DFT results

Q: What does r2SCAN+rVV10 on rescaled r2SCAN geometries give for phosphorus interstitial migration in Ti (P63/mmc) (remark: not checked against measurements; reaching this path from the most stable site may cost more)?
A: The diffusion barrier in the (001) plane without zero-point correction is 0.74 eV and the energy barrier to diffusion parallel to the (001) plane with zero-point vibrational energy from r2SCAN is 0.72 eV.